First-principles data

At the rev-vdW-DF2//r²SCAN+rVV10 level, tricarbonyl(2,3-dimethylbutadiene)ruthenium adsorbed on SiOCH model surface of methylated a-SiO₂ (2.8 Si-CH₃/nm², 1.4 OH/nm²) (slab cell with a surface area of 1.45 nm²) (remark: not checked against measurements; one patch of a glass that a learned potential made; the slab may have a lower form) shows a molecular adsorption energy (negative if bound) of -0.59 eV.
According to r²SCAN+rVV10, RuO4 adsorbed on a full inhibitor layer of butylphosphonic acid (bound by BuPO3H2 → PC4H10O3* + ½ H2; 5.7 per nm²) on bare ruthenium(0001) (slab cell with a surface area of 1.57 nm²) (remark: not checked against measurements; the adsorbed precursor is ionized, so this holds only at about one per cell; the reference layer relaxed to a lower form) has a molecular adsorption energy (negative if bound) of -1.14 eV.
At the rev-vdW-DF2//r²SCAN+rVV10 level, WF6 adsorbed on a full inhibitor layer of aniline (bound by aniline → C6H6N* + ½ H2; 4.5 per nm²), less one molecule per cell, on clean TiN(100) surface (slab cell with a surface area of 1.78 nm²) (remark: not checked against measurements; it binds more strongly between the inhibitors; the adsorbed precursor is ionized, so this holds only at about one per cell) shows a molecular adsorption energy (negative if bound) of -0.61 eV.
At the optB88-vdW//r²SCAN+rVV10 level, MoCl5 adsorbed on a full inhibitor layer of CF3COOH (bound by CF3COOH + NH2* → C2O2F3* + NH3; 3.4 per nm²) on amorphous Si₃N₄ with surface densities of 4.3 NH₂ and 4.3 NH per nm² (slab cell with a surface area of 1.16 nm²) (remark: not checked against measurements; one patch of a glass that a learned potential made; the slab has a lower form) shows a molecular adsorption energy (negative if bound) of -0.82 eV.
According to optB88-vdW//r²SCAN+rVV10, trimethylaluminium adsorbed on a full inhibitor layer of bis(dimethylamino)dimethylsilane (bound by SiMe2(NMe2)2 + H* → SiC4H12N* + C2H7N; 1.8 per nm²), less one molecule per cell, on amorphous Al₂O₃ with 7.2×10¹⁴ OH/cm² (slab cell with a surface area of 1.11 nm²) (remark: not checked against measurements; includes a rearrangement of the surface; one patch of a glass that a learned potential made; the slab has a lower form) has a molecular adsorption energy (negative if bound) of -1.75 eV.
At the rev-vdW-DF2//r²SCAN+rVV10 level, tricarbonyl(trimethylenemethane)ruthenium adsorbed on a full inhibitor layer of iodoethane (bound by EtI → C2H5* + I*; 2.7 per nm²), less one molecule per cell, on bare copper(111) (slab cell with a surface area of 1.48 nm²) (remark: not checked against measurements) shows a molecular adsorption energy (negative if bound) of -0.62 eV.
According to rev-vdW-DF2//r²SCAN+rVV10, (diisopropylamino)silane adsorbed on a full inhibitor layer of butanethiol (bound by BuSH → C4H9* + S* + ½ H2; 2.7 per nm²), less one molecule per cell, on bare tungsten(110) (slab cell with a surface area of 1.48 nm²) (remark: not checked against measurements) has a molecular adsorption energy (negative if bound) of -2.77 eV.
According to r²SCAN+rVV10, MoO2Cl2 adsorbed on a full inhibitor layer of aniline (bound by aniline + OH* → C6H6N* + H2O; 4.2 per nm²) on amorphous HfO₂ with 6.7×10¹⁴ OH/cm² (slab cell with a surface area of 1.19 nm²) (remark: not checked against measurements; one patch of a glass that a learned potential made) has a molecular adsorption energy (negative if bound) of -0.51 eV.
According to rev-vdW-DF2//r²SCAN+rVV10, MoCl5 adsorbed on a full inhibitor layer of N,N-dimethylaniline (bound by PhNMe2 → C8H10N* + ½ H2; 2.0 per nm²), less one molecule per cell, on bare molybdenum(110) (slab cell with a surface area of 1.54 nm²) (remark: not checked against measurements) has a molecular adsorption energy (negative if bound) of -6.14 eV.
According to r²SCAN+rVV10, tetrakis(ethylmethylamido)hafnium adsorbed on wurtzite CoO(0001) with 5.7 bridging OH per nm² (a model of native cobalt oxide) (slab cell with a surface area of 1.40 nm²) (remark: not checked against measurements; includes a rearrangement of the surface) has a molecular adsorption energy (negative if bound) of -2.51 eV.